First-principles data

A boron–vacancy defect pair (B_Ga–V_Ga) in zincblende gallium arsenide (F-43m) (charge -2, spin 1/2, about Cs symmetry) was studied in PBEsol on HSE06 geometries, where its spin population summed over all As atoms equals 0.83 electrons, its spin population summed over all B atoms equals 0.01 electrons and its spin population summed over all Ga atoms equals 0.15 electrons.